Simulation summary

crystal & case & method & remark & C_Q(⁷¹Ga) [MHz] & electric-field-gradient (EFG) asymmetry η \\
\hline
amorphous form of InGaZnO4 & Ga atom (bonded to 4 O; 3.92 Å from the defect) at an O vacancy holding one H (charge -1; as H on metal; the missing O was bonded to 2 In and 2 Zn; nearest metals In at 2.0 Å, Zn at 2.0 Å, In at 2.5 Å, Zn at 2.8 Å and Ga at 3.6 Å) & DFT (r2SCAN) & such values missed their lab check; a learned potential made the glass; it may ionize in a larger cell; metals trap two of the electrons, and in HSE06 such forms are almost never as stable as charge +1 & 10.3 & 0.77 \\